According to PET-OMat-S (machine-learned potential), Ba1 Cs2 S4 Ti1 [P-3m1] has a heat of formation of -1.2 eV atom⁻¹.
At the r2SCAN+rVV10 level, C1 Ge2 Si1 [R3m] (remark: doubtful: it includes the strain energy of another functional's geometry) shows a heat of formation of 0.5 eV atom⁻¹.
According to PBE, Ti3ZrO8 [Pmm2] (remark: doubtful: it includes the strain energy of another functional's geometry) has a heat of formation of -3.1 eV atom⁻¹.
According to PET-MAD-S 1.6 (machine-learned potential), Ge1 Mo1 S4 [Imma] has a heat of formation of -0.5 eV atom⁻¹.
At the MACE-MPA-0 (machine-learned potential) level, FeNiSe2 [P-3m1] shows a heat of formation of -0.2 eV atom⁻¹.
At the PET-OMat-S (machine-learned potential) level, Mo1 Ru6 W1 [P-6m2] shows a heat of formation of -0.1 eV atom⁻¹.
According to PBEsol, As1 Nb3 P2 [Cm] (Cm-type order, 25% pairs of dissimilar atoms) has a heat of formation of -1.0 eV atom⁻¹.
According to LDA, Pd2Pt6GeSi7 [Pm] (remark: doubtful: it includes the strain energy of another functional's geometry) has a heat of formation of -0.7 eV atom⁻¹.
At the MACE-MPA-0 (machine-learned potential) level, pyrochlore Ca2Ta2O7 shows a heat of formation of -3.2 eV atom⁻¹.
At the PBE level, Sc1 Te2 Tl1 [P4/mmm] (remark: doubtful: it includes the strain energy of another functional's geometry) shows a heat of formation of -0.4 eV atom⁻¹.
At the PBE level, As1 Os1 P1 [Pmn21] shows a heat of formation of -0.4 eV atom⁻¹.
At the PBEsol level, Nb3 Si4 Zr1 [Pmm2] shows a heat of formation of -0.5 eV atom⁻¹.
According to rev-vdW-DF2, Al3 As1 In3 Sb5 [P3m1] has a heat of formation of -0.1 eV atom⁻¹.
According to MACE-MPA-0+D3(BJ) (machine-learned potential), Cu1 K1 O1 [I4/mmm] has a heat of formation of -1.1 eV atom⁻¹.
According to SevenNet-l3i5 (machine-learned potential), Ba2TiRuO6 [Fm-3m] has a heat of formation of -2.4 eV atom⁻¹.
According to PBE+D3, Al1 Ga1 In1 P3 [P3m1] has a heat of formation of -0.4 eV atom⁻¹.